[PBEsol] intermetallic Mo6MgCd (Pm-3), superlattice period 1 + 1: θD from elastic constants = 400.5 K
[PET-OMat-S (machine-learned potential)] Hf2CoSb (P21/m): θD from elastic constants = 276.4 K